* YPaO4 (I41/amd): r2SCAN+rVV10 shear modulus μ 91 GPa, Young's modulus of elasticity 239 GPa
* KLi2MnF6 (R-3): r2SCAN+U volume per atom 12.2 Å3/atom
* SrCuScSe₃ (Cmcm): r2SCAN+rVV10 mass density 5.36 g cm⁻³, energy above the convex hull of competing phases -33 meV/atom, crystal binding energy relative to isolated atoms 4.77 eV atom⁻¹
* Cs₂V₂ClF₅ (Amm2): r2SCAN+U maximum local magnetic moment 2.20 μB, volume magnetization μ_0M 0.00 T, lowest energy among non-FM spin configurations, referenced to FM -106 meV per magnetic atom